Computed values

DFT (PBEsol) gives a neutral Au-on-Cu antisite (13-fold site) in Au4Cu3 in I4/mmm (35-atom cell) a density of states within about 0.4 eV of the Fermi level of 0.294 states/eV per atom.
MS0 predicts that a neutral Al monovacancy in AlGa2N2P in #186 (36 atoms/cell) has a density of states within about 0.4 eV of the Fermi level of 0.193 states/eV per atom.
hybrid DFT (HSE06) gives a neutral Zn-on-Ga antisite in GaZnAg3Mg in #11 (36 atoms/cell) a density of states within about 0.4 eV of the Fermi level of 0.233 states/eV per atom.
hybrid DFT (HSE06) gives a neutral Al-on-Fe antisite in FeAl2 in Fd-3m (24-atom cell) a density of states within about 0.4 eV of the Fermi level of 0.362 states/eV per atom.
hybrid DFT (HSE06) gives a neutral Y vacancy (next to 5 Se and 1 Zn) in Y4ZnSe3 in I4/mmm (32-atom cell) a density of states within about 0.4 eV of the Fermi level of 0.395 states/eV per atom.
hybrid DFT (HSE06) predicts that Si replacing Ge in V7Ge in #200 (1 out of 4) has a density of states within about 0.4 eV of the Fermi level of 0.667 states/eV per atom.
r2SCAN+D3(BJ) gives Se replacing Te (site 2 of 2) in mitrofanovite Pt3Te4 (1 out of 16) a density of states within about 0.4 eV of the Fermi level of 0.311 states/eV per atom.
DFT (PBEsol) gives a neutral N monovacancy in SnSc4N2S in #187 (32 atoms/cell) a density of states within about 0.4 eV of the Fermi level of 0.412 states/eV per atom.
DFT (r2SCAN) gives Ru replacing Rh in RhTi2 in #139 (1 out of 9) a density of states within about 0.4 eV of the Fermi level of 0.594 states/eV per atom.
DFT (r2SCAN) predicts that Pd7W in #139 has a density of states within about 0.4 eV of the Fermi level of 0.758 states/eV per atom.
hybrid DFT (HSE06) gives Ga substituting for As in Ni2As in Fm-3m (25% Ga) a density of states within about 0.4 eV of the Fermi level of 0.538 states/eV per atom.
rev-vdW-DF2 gives Al3TiN4 in #139 a density of states within about 0.4 eV of the Fermi level of 0.278 states/eV per atom.
DFT (r2SCAN) predicts that Cu6BaAs2 in #123 has a density of states within about 0.4 eV of the Fermi level of 0.277 states/eV per atom.
r2SCAN+rVV10 gives Mg replacing Y in yttrium hexaboride (YB6) in #221 (1 out of 8) a density of states within about 0.4 eV of the Fermi level of 0.116 states/eV per atom.
hybrid DFT (HSE06) predicts that Pt7CaBa2B2 in #12 has a density of states within about 0.4 eV of the Fermi level of 0.176 states/eV per atom.
DFT (r2SCAN) gives CuPdPt2Sc4 in #166 a density of states within about 0.4 eV of the Fermi level of 0.594 states/eV per atom.